DFT results

* Ga-Zn-O in the amorphous phase (Ga:Zn at. ratio 1:5), Ga atom (neighbours O at 1.82, 1.84, 1.84 and 1.85 Å; nearest metal Zn at 3.05 Å), quenched sample no. 3, free of defects: r2SCAN ΔSCF (remark: not checked against measurements; a learned potential made the glass) core-level Ga 2p binding-energy shift (relative to its element's mean in the defect-free film) 0.21 eV
* amorphous In-Ga-Zn oxide (In:Ga:Zn = 1:3:6), metal atom (of those within 4 Å) whose 1s level changes most at interstitial H (charge +1): LAK ΔSCF on r2SCAN geometries (remark: not checked against measurements; a learned potential made the glass; without the cell's charged background, about 0.2 eV higher per unit of positive charge; some sites include a lasting rearrangement of the glass) core-level Ga 2p binding-energy shift (relative to its element's mean in the defect-free film, mean over 6 sites where that is Ga) 0.22 eV, core-level Ga 2p binding-energy shift (relative to its element's mean in the defect-free film, lowest of 6 sites where that is Ga) 0.04 eV, core-level Ga 2p binding-energy shift (relative to its element's mean in the defect-free film, highest of 6 sites where that is Ga) 0.46 eV
* In-Ga-O in the amorphous phase (In:Ga at. ratio 1:1), Ga atom (with a share of the trapped electrons; neighbours O at 1.87, 2.08 and 2.11 Å; nearest metal In at 2.96 Å; 3.32 Å from the defect) at an O vacancy holding one H (charge -1; as H on metal; the missing O was bonded to 3 In and 1 Ga; nearest metals Ga at 1.9 Å, In at 2.4 Å, In at 2.6 Å, In at 2.7 Å and In at 3.1 Å): LAK ΔSCF on r2SCAN geometries (remark: not checked against measurements; a learned potential made the glass; it may ionize in a larger cell; metals trap two of the electrons, and in HSE06 such forms are almost never as stable as charge +1; includes a lasting rearrangement of the glass; without the cell's charged background, about 0.2 eV higher per unit of positive charge) core-level Ga 2p binding-energy shift (relative to its element's mean in the defect-free film) -0.74 eV
* amorphous InGaZnO4 (cooled at 3 K/ps), Ga atom (neighbours O at 1.82, 1.84, 1.88 and 1.89 Å; nearest metal Zn at 3.11 Å; 2.24 Å from the defect) at interstitial H (charge +1; as a hydroxyl; nearest metals Ga at 2.2 Å, Zn at 2.4 Å, Zn at 2.4 Å, Zn at 2.5 Å and In at 2.7 Å): LAK ΔSCF on r2SCAN geometries (remark: not checked against measurements; a learned potential made the glass; without the cell's charged background, about 0.2 eV higher per unit of positive charge) core-level Ga 2p binding-energy shift (relative to its element's mean in the defect-free film) 0.24 eV
* In-Ga-O in the amorphous phase (In:Ga at. ratio 2:1), Ga atom (neighbours O at 1.80, 1.80, 1.86 and 1.88 Å; nearest metal In at 2.91 Å; 2.94 Å from the defect) at an O vacancy (charge +2; the missing O was bonded to 1 In and 2 Ga; nearest metals Ga at 2.6 Å, In at 2.7 Å, In at 2.9 Å, Ga at 2.9 Å and Ga at 3.5 Å): r2SCAN ΔSCF (remark: not checked against measurements; a learned potential made the glass; includes a lasting rearrangement of the glass; without the cell's charged background, about 0.2 eV higher per unit of positive charge) core-level Ga 2p binding-energy shift (relative to its element's mean in the defect-free film) -0.19 eV
* amorphous 1:4:1 indium-gallium-zinc oxide, Ga atom (with a share of the trapped electrons; neighbours O at 1.88, 1.95 and 1.95 Å; nearest metal In at 3.01 Å; 1.35 Å from the defect) at an O vacancy (charge 0; the missing O was bonded to 1 In and 2 Ga; nearest metals Ga at 1.3 Å, In at 1.9 Å, Ga at 2.0 Å, Zn at 3.3 Å and Ga at 3.4 Å): r2SCAN ΔSCF (remark: not checked against measurements; a learned potential made the glass) core-level Ga 2p binding-energy shift (relative to its element's mean in the defect-free film) -0.44 eV
* zinc-blende GaAs (space group F-43m), Ir on Ga's site, charge +2, atom: Ga with 4 As at 2.44 to 2.52 Å, 4.0 Å from the defect: PBEsol ΔSCF on r2SCAN geometries (remark: such values missed their lab check, which had only other elements; one k-point can split like atoms by about 0.3 eV) core-level Ga 2p binding-energy shift (relative to the perfect crystal) 0.32 eV
* GaN/SiO₂ heterostructure formed on the polar surfaces of GaN, Ga atom (bonded to 2 N at 1.89 to 1.95 Å and 2 O at 1.98 to 2.00 Å; bonded to the added O; 0.8 Å into the GaN from the interface at the Ga face (0001) of GaN) at an N vacancy with added O (charge +1; 1.3 Å into the GaN from the interface at the Ga face (0001) of GaN) in a stack: r2SCAN ΔSCF on HSE06 geometries (remark: atoms' shifts narrowly missed their lab check; one small model of the interface) core-level Ga 2p binding-energy shift (relative to the mean line inside the GaN without the defect) 1.55 eV
* amorphous In-Ga-Zn oxide (In:Ga:Zn = 3:2:1), Ga atom (neighbours O at 1.83, 1.85, 1.85 and 1.88 Å; nearest metal In at 3.28 Å), defect-free, quenched sample 5: LAK ΔSCF on r2SCAN geometries (remark: not checked against measurements; a learned potential made the glass) core-level Ga 2p binding-energy shift (relative to its element's mean in the defect-free film) 0.01 eV
* amorphous In-Ga-Zn oxide (In:Ga:Zn = 1:3:2), Ga atom (with a share of the trapped electrons; neighbours O at 1.84, 1.90 and 2.18 Å; H at 1.84 Å; nearest metal Ga at 2.38 Å; 1.49 Å from the defect) at an O vacancy holding one H (charge -1; as H on metal; the missing O was bonded to 2 Ga and 1 Zn; nearest metals Ga at 1.5 Å, Ga at 1.7 Å, Zn at 2.3 Å, Ga at 3.2 Å and Ga at 3.3 Å): HSE06 ΔSCF on r2SCAN geometries (remark: not checked against measurements; a learned potential made the glass; metals trap two of the electrons, and in HSE06 such forms are almost never as stable as charge +1; without the cell's charged background, about 0.2 eV higher per unit of positive charge) core-level Ga 2p binding-energy shift (relative to its element's mean in the defect-free film) -0.59 eV
* amorphous Ga-Zn oxide (Ga:Zn = 5:1), Ga atom (with a share of the trapped electrons; neighbours O at 1.84, 1.91 and 1.94 Å; nearest metal Ga at 2.40 Å; 3.2 Å from the defect) at interstitial H (charge -1; as a hydroxyl; nearest metals Ga at 2.5 Å, Ga at 2.8 Å, Ga at 2.8 Å, Ga at 2.8 Å and Zn at 3.2 Å): HSE06 ΔSCF on r2SCAN geometries (remark: not checked against measurements; a learned potential made the glass; metals trap two of the electrons; without the cell's charged background, about 0.2 eV higher per unit of positive charge) core-level Ga 2p binding-energy shift (relative to its element's mean in the defect-free film) -0.44 eV
* monoclinic ZrO2 (space group P21/c), C on O's site next to Ga on Zr's site, charge +1, on the O site with 3 Zr at 2.05 to 2.16 Å, atom: Ga with 1 C at 1.89 Å and 4 O at 1.93 to 2.04 Å, part of the defect: HSE06 ΔSCF on r2SCAN geometries (remark: such values missed their lab check, which had only other elements) core-level Ga 2p binding-energy shift (relative to Ga on Zr's site at charge -1) -0.34 eV